Calculated properties

We ran r²SCAN on Pt$_{2}$La$_{3}$Ca(110) [Pmc2$_{1}$, No. 26] (thickness t = 4.3 Å) and found that its workfunction is 2.7 eV.
We ran PBEsol on Al$_{3}$Sc$_{5}$(100) [I4/mmm, No. 139] (thickness t = 6.5 Å) and found that its workfunction is 3.5 eV.
We ran optB88-vdW on the (110) surface of Ta2Ru3Al [P4/mmm] (8.8 Å film) and found that its workfunction is 4.5 eV.
When Sn$_{4}$NiLa$_{2}$(110) [Amm2, No. 38] (thickness t = 8.0 Å) is calculated with PBEsol, the workfunction is 3.6 eV.